Calculated properties

orthorhombic GaAl2P3 (gallium aluminum phosphide) in Imm2
functional: DFT (PBE)
volume: 20.9 Å³/atom